DFT results

rhombohedral AgVI3 (space group R3c, rhombohedral) by r2SCAN+U+rVV10 → altermagnetic (AM) stabilisation energy ΔE = min(E_non-AM) − min(E_AM) -4.3 meV per magnetic atom
orthorhombic YGa4N5 (space group Cmc21, orthorhombic) by DFT-r2SCAN → atomic volume 12 A^3/atom
trigonal CoPd2Au6Zn9 (space group P-31m, trigonal) by DFT-r2SCAN → shear modulus of elasticity 21 GPa, Young's modulus 61 GPa
monoclinic NbVS3 (space group P21/m, monoclinic) by r2SCAN+rVV10 (remark: the magnetic order is undecided) → largest atomic magnetic moment 1.59 Bohr magnetons, saturation magnetization 0.22 T, absolute spin polarisation at the Fermi level 48 %, energy gain of the FM state over the most stable alternative spin configuration 3 meV per magnetic atom
trigonal MgMoF8 (space group P-3, trigonal) by HSE06+D3 → computed bandgap 5.6 eV
monoclinic BiRhRuO6 (space group C2, monoclinic) by r2SCAN+rVV10 → largest atomic magnetic moment 1.12 Bohr magnetons, saturation magnetization 0.00 T, absolute spin polarisation at the Fermi level 0.00 %, energy gain of the FM state over the most stable alternative spin configuration -50 meV per magnetic atom
triclinic Bi2FeO5 (space group P1, triclinic) by r2SCAN+U+rVV10 → largest atomic magnetic moment 3.95 Bohr magnetons, saturation magnetization 0.00 T, energy gain of the FM state over the most stable alternative spin configuration -119 meV per magnetic atom
In4B (space group P2/m) by PET-MAD, harmonic, on a structure that the potential relaxed and DFT didn't → frequency of the softest zone-centre optic mode with a machine-learning interatomic potential (negative when imaginary) 4 cm^-1, highest Γ-point phonon frequency without LO-TO splitting (machine-learning potential) 1113 cm^-1, lowest phonon frequency at cell-doubling wavevectors from a machine-learning potential (negative if imaginary) -14 cm^-1, largest imaginary phonon frequency from a machine-learning potential (given as negative, 0 if none) -14 cm^-1, maximum phonon frequency (machine-learning potential) 1131 cm^-1
monoclinic Cu18Zn2O15 (space group C2, monoclinic) by r2SCAN+rVV10 → largest atomic magnetic moment 0.59 Bohr magnetons, saturation magnetization 0.00 T, energy gain of the FM state over the most stable alternative spin configuration -25 meV per magnetic atom
(101) tetragonal Hf3Co4Pd2In3 surface (space group I4/mmm, tetragonal) by DFT-r2SCAN → E_surf 2.0 J m-2
tetragonal CuMgMnPtSe4 (space group P-4m2, tetragonal) by r2SCAN+rVV10 → heat of formation -0.7 eV per atom
tetragonal Cr2Nb5O4 (space group I4/mmm, tetragonal) by DFT-r2SCAN → largest atomic magnetic moment 0.43 Bohr magnetons, saturation magnetization 0.06 T, absolute spin polarisation at the Fermi level 12 %, energy gain of the FM state over the most stable alternative spin configuration 6 meV per magnetic atom